Computed values

Formula; Space group; System; Functional; Remark; Result
HfZr2S3Se3; R3; sheet, 2 layers; r²SCAN+D3(BJ); doubtful; conduction band minimum below the vacuum level 5.20 eV
CsRb3Cd2Sn2; Pm, #6; neutral cesium antisite on the rubidium site (Cs(Rb)) (site 1 of 3), 32 atoms per supercell, pure elements as reference; r²SCAN; -; defect formation enthalpy ΔH_f -0.01 eV
Mo2S3Se; R3m, #160; neutral molybdenum vacancy defect (Vac(Mo)) (site 4 of 4), 36-atom supercell; GFN1-xTB (tight binding); doubtful: it relaxed to a cell whose proportions differ from the given one's by over 8%; calculated gap between the highest occupied and lowest unoccupied levels 0.000 eV
CuAg6Pd5Sn4; Fmm2; -; r²SCAN; -; "mass density 10.43 g/cm3; mean nearest-neighbour (NN) spacing 2.802 Å; cell length a 9.350 Å; unit cell dimension b 11.87 Å; c lattice constant 9.858 Å; Cu–neighbour distance averaged over the 12 closest atoms 2.860 Å"